Computed values

* cubic Al2Ir(331) surface (space group Fm-3m, cubic): r²SCAN surface energy γ 1.54 J/m2
* orthorhombic NiTiGe(101) surface (space group Pnma, orthorhombic), no spin: r²SCAN surface energy γ 2.06 J/m2